Computed values

We ran transition-state theory on RPBE//r2SCAN+rVV10 on the ligand transfer F* + BCl3 → Cl* + BFCl2, which hands Cl to a top Hf atom (originally bonded to 6 F; already with 2 Cl in place of as many F) on HfF4(100) (1.52 nm² cell) (remark: r2SCAN+rVV10 missed its lab check on barriers; other bonds change too; this method's largest rise lies between other states) and found that its log10 of the pseudo-first-order rate constant in s⁻¹ per free site, from the gas at 1 Torr and 150 °C is -16.0, its log10 of the pseudo-first-order rate constant in s⁻¹ per free site, from the gas at 1 Torr and 250 °C is -12.7 and its log10 of the pseudo-first-order rate constant in s⁻¹ per free site, from the gas at 1 Torr and 350 °C is -10.5.
When a surface O atom (bonded to O and 3 La; 1.4 Å below the adsorbate-free surface's top heavy atom) beside reacted ClF3 (split into ClF (on La) and 2 × F (on La)) on bare (0001)-oriented slab of hexagonal La₂O₃ (coverage 0.83 × 10¹⁴ cm⁻²) is calculated with r2SCAN ΔSCF on r2SCAN+rVV10 geometries (remark: its lab check passed, but had no case like this; the substrate's O line converged slowly; other products may be lower), the initial-state contribution to the substrate-referenced oxygen 1s binding-energy shift is 2.60 eV.
When the reaction HCOOH* → CHOH* + O* on Ru(0001) precovered with 2.9 PF3 per nm² (1.02 nm² cell) is calculated with RPBE//rev-vdW-DF2, the transition-state energy relative to the adsorbed reactant is 1.10 eV and the ΔΔE_TS (covered − clean, each vs. gas phase) is 0.18 eV.
When the vacancy-N pair (VZn–NO) in ZnO (spin magnetic moments of 2 and 1 μB in charge states -1 and -2, respectively) is calculated with DD-r2SCAN (remark: one charge is never the lowest (negative U); from an extrapolated curve; such barriers missed their lab check, and real ones can be far lower), the hole capture barrier Eb (classical, CCD, initial charge state q = -2) is 0.74 eV.